Formula	Space group	System	Method	Remark	Formation energy E_f [eV]
TiFePt14	P4/mmm	neutral Pt vacancy (site 4 of 5), 32-atom cell, from the pure elements	MACE-MPA-0 (machine-learned potential)	-	1.37
Co3 Ru3 W2	P-6m2	neutral W-on-Co antisite defect (WCo), 24 atoms per supercell, pure elements as reference	DFT-r2SCAN	-	0.75
Au3 Ba2 Sn1 Zn4	P-4m2	neutral Zn monovacancy (VZn) (site 3 of 3), 30 atoms per supercell, pure elements as reference	BEEF-vdW	doubtful: it includes the strain energy of another functional's geometry	0.35
Au1 Ir1 V6	Pm-3	neutral Au monovacancy (v_Au), 32 atoms per supercell, pure elements as reference	PET-OMat-S (machine-learned potential)	-	3.10
Ag1 Mn1 Pt2	P4/mmm	neutral Pt-on-Ag antisite defect (PtAg), 32 atoms per supercell, pure elements as reference	MACE-MPA-0 (machine-learned potential)	-	0.05
Au2 Ga1 Mn1	Pmmm	neutral Ga-on-Mn antisite defect (GaMn), 32 atoms per supercell, pure elements as reference	DFT-PBEsol	-	-0.09
Ge7S2Te5	Cm	neutral S-on-Te antisite (site 1 of 5), 56-atom cell, from the pure elements	r2SCAN+SOC	doubtful: it includes the strain energy of another functional's geometry	-0.22
Al6 Cu3 Ni1	P3m1	neutral Cu monovacancy (VCu) (site 3 of 3), 30 atoms per supercell, pure elements as reference	r2SCAN-L	doubtful: it includes the strain energy of another functional's geometry	0.70
ordered Ta0.5Nb0.5Ge2	C2/m	neutral Ta-on-Nb antisite defect (TaNb), 48 atoms per supercell, pure elements as reference	PET-OMat-S (machine-learned potential)	-	0.29
Al1 Au1 Ni1 Zr1	P-6m2	neutral Au-on-Al antisite defect (AuAl), 32 atoms per supercell, pure elements as reference	DFT-HSE06	doubtful: it includes the strain energy of another functional's geometry	1.30
YCu4P2	P42/mnm	neutral P-on-Cu antisite, 28-atom cell, from the pure elements	DFT-HSE06	doubtful: it includes the strain energy of another functional's geometry	1.72
As6 In8 P1 Sb1	Fmm2	neutral In monovacancy (VIn) (next to 4 As), 32 atoms per supercell, pure elements as reference	r2SCAN+D3(BJ)-ATM	doubtful: it includes the strain energy of another functional's geometry	3.79
Ba2 Cd1 Sb2	Cmc2_1	neutral Ba monovacancy (VBa) (7-fold site), 30 atoms per supercell, pure elements as reference	SCAN+rVV10	doubtful: it includes the strain energy of another functional's geometry	4.44
La6RhSn2	P31m	neutral Rh interstitial, 27-atom cell, from the pure elements	optPBE-vdW	doubtful: it includes the strain energy of another functional's geometry	-1.56
Al3 Ge1 Ir1 Sn1 Y3	P3	neutral Y monovacancy (VY), 27 atoms per supercell, pure elements as reference	MACE-MPA-0 (machine-learned potential)	-	2.87
Li1 O2 V1	I4_1/amd	neutral O monovacancy (v_O), 32 atoms per supercell, pure elements as reference	DFT-r2SCAN	-	5.77
MgIrP	P31m	neutral P vacancy (next to 6 Ir and 3 Mg), 27-atom cell, from the pure elements	MACE-MPA-0 (machine-learned potential)	-	0.25
Ru6 Ti5 Zn1	Immm	neutral Ru monovacancy (VRu) (next to 6 Ru, 6 Ti and 2 Zn), 24 atoms per supercell, pure elements as reference	DFT-PBEsol	-	2.15
Ca2 Ge3 Mg1 Zn4	P-4m2	neutral Ca monovacancy (VCa), 30 atoms per supercell, pure elements as reference	PET-MAD-S 1.6 (machine-learned potential)	-	2.51
ordered Ge0.9Si0.1	I-4	neutral Ge-on-Si antisite defect (GeSi), 40-site supercell, μ_Si at the Si-rich limit	DFT-HSE06	doubtful: it includes the strain energy of another functional's geometry	-0.03
Ga5 In1 Se5 Te1	-	neutral Se monovacancy (VSe) (site 1 of 5) in a sheet, 36 atoms per supercell, pure elements as reference	PET-OMat-S (machine-learned potential)	-	2.40
Ge6 Se8 Sn1	-	neutral Ge monovacancy (VGe) in a sheet, 30 atoms per supercell, pure elements as reference	DFT-HSE06	doubtful: it includes the strain energy of another functional's geometry	0.44
K2 Te2 Zn1	C2/c	neutral Te monovacancy (VTe), 30 atoms per supercell, pure elements as reference	SevenNet-l3i5 (machine-learned potential)	-	2.20
Pd1 Pt2 Rh1 Sc4	R-3m	neutral Sc monovacancy (VSc) (next to 3 Pd, 4 Pt and 1 Rh), 32 atoms per supercell, pure elements as reference	MACE-MPA-0 (machine-learned potential)	-	2.63
Ca2 Fe1 La1 O6	R-3	neutral Ca-on-La antisite defect (CaLa), 40 atoms per supercell, pure elements as reference	r2SCAN+rVV10	not the ground state	2.95
Hf5TiC2N4	P-3m1	neutral Hf vacancy (site 2 of 3), 36-atom cell, from the pure elements	DFT-HSE06	doubtful: it includes the strain energy of another functional's geometry	2.11
As1 Bi1 Te2 Y4	P2/m	neutral Bi monovacancy (VBi), 32 atoms per supercell, pure elements as reference	PET-OMat-S (machine-learned potential)	-	2.54
Pd3Cu3Sn2	Pmm2	neutral Cu-on-Pd antisite (site 2 of 2), 32-atom cell, from the pure elements	r2SCAN+SOC	doubtful: it includes the strain energy of another functional's geometry	0.67
Ba1 Ge2 Mg4 Si1	P4/mmm	neutral Si monovacancy (VSi), 32 atoms per supercell, pure elements as reference	DFT-r2SCAN	-	2.12
Fe6Co2PdNi3	P2/m	neutral Ni-on-Fe antisite (next to 3 Co, 4 Fe, 3 Ni and 2 Pd), 24-atom cell, from the pure elements	WC	doubtful: it includes the strain energy of another functional's geometry	-0.16
Al1 Ca5 Mg4	P4/mmm	neutral Al monovacancy (VAl), 40 atoms per supercell, pure elements as reference	DFT-PBEsol	-	0.79
TiCu5	F-43m	neutral Ti vacancy, 24-atom cell, Cu-rich	DFT-PBEsol	-	2.39